Calculated properties

parallel bilayer of BN in Ab Ab stacking, under a vertical pressure of 2 GPa, sites lettered from the bottom, anions in capitals by r2SCAN+rVV10 (remark: not checked against measurements) => energy (enthalpy) relative to Ab Bc stacking 46.31 meV per unit cell, vdW gap d_vdW (atomic plane to atomic plane) 3.400 angstrom